Computed values

Within r2SCAN+rVV10, monoclinic Sr₂Mg₂Bi₃ (C2/m) is found to have a mh* along b of 0.15 m₀, a valence-band hole effective mass at an angle of 15° to c of 0.76 m₀ and a hole effective mass at 15° from the a* axis of 2.5 m₀. rhombohedral RbPt₂S₃ (R-3m) was studied in r2SCAN, where its valence-band hole effective mass within the ab plane equals 1.6 m₀ and its hole effective mass along the c axis equals 2.6 m₀.